Simulation summary

InGaAl2N4 in I-42m, neutral Ga vacancy, 32-atom cell
functional: LDA
total spin moment per cell: 3 μB
maximum local spin moment: 0.703 μB

Ba2AuO4 in I4/mmm, (001) surface, 6.4 Å film
functional: PBEsol
workfunction: 3.25 eV